At the LAK level, Pb3 S5 Zn2 (space group I-4m2, no. 119) shows a formation energy of -0.70 eV atom⁻¹.
According to WC, V2S3 (space group R-3c) (remark: doubtful: the average over energy may be far from the value at the Fermi level itself, and can even change the other way) has a DOS near E<sub>F</sub> (about ±0.2 eV) of 0.621 states/eV per atom.
At the rev-vdW-DF2 level, Mo1 Nb2 S4 Se2 (space group P-6m2, no. 187) shows a volume per atom of 20.0 A^3/atom.
According to DFT-PBEsol, FeCoAl2 (space group P4/mmm) has a lowest ω<sub>opt</sub>(Γ) (< 0 if imaginary) of 221.2 1/cm.